Computed values

## orthorhombic CrWSi<sub>4</sub> (F222, no. 22)
DFT-r2SCAN results
remark: doubtful: the cell and its end members may not have kept one structure
ΔH<sub>mix</sub> relative to CrSi<sub>2</sub> (Fddd) and WSi<sub>2</sub> (Fddd): 28.81 meV per atom